First-principles data

According to PBEsol, trigonal La3TiAl2O9 (space group P-3m1) (pressure: 6 GPa) has a magnetic moment of 0.06 μ_B/atom.

According to BLYP, tetragonal Tl2MnSnTe4 (space group I-42m) (+1% (001) biaxial strain) has a calculated band gap of 0.63 eV.

At the r2SCAN level, tetragonal Sr3Fe2O4I2 (space group I4/mmm) shows an elastic stiffness c13 of 8.90 GPa, an elastic stiffness c33 of 20.97 GPa, an elastic stiffness c44 of 9.12 GPa, a maximum site-projected spin moment of 3.518 μ_B, a Poisson's ratio ν_H in the Hill approximation of 0.235 and a longitudinal wave velocity of the polycrystalline aggregate of 3.469 km s⁻¹.

According to HSE06, rhombohedral CaSc2FeO6 (space group R-3) has a magnetic moment of 0.20 μ_B/atom.

According to r2SCAN+SOC, trigonal RbCrTeO6 (space group P312) (pressure: 5 GPa) has a maximum site-projected spin moment of 1.134 μ_B and a largest magnitude of the atomic orbital moment μ_L of 0.005 μ_B.

According to HSE06, tetragonal MoZrCN (space group P4mm) has an electronic DOS in a window of about ±0.2 eV centered on the Fermi energy of 0.355 states/eV per atom.

According to PET-OMat-S (machine-learned potential), trigonal MoMnGaC (space group P-3m1) has a wavenumber of the lowest-lying optical phonon at the Brillouin zone centre (negative if imaginary) of 77.71 1/cm.

According to r2SCAN, rhombohedral Sc3InO6 (space group R3) (at the lattice parameters of Sc3VO6) has a median energy of optical transitions of 8.879 eV.

At the PBEsol level, tetragonal Pt5GeP (space group P4/mmm) shows a volume per atom of 15.1 Å3/atom.

At the r2SCAN+rVV10 level, tetragonal MnRuSe2 (space group P-4m2) (remark: doubtful) shows a magnetic moment of 0.51 μ_B/atom.

At the MS-B86bl level, tetragonal Ta4Fe5Ge (space group P4/mmm) shows a magnetic moment of 0.43 μ_B/atom.

According to HSE06, tetragonal Fe5Pt4Ni (space group P4/mmm) (uniaxially strained by -0.75% along [001]) has a volume per atom of 13.7 Å3/atom.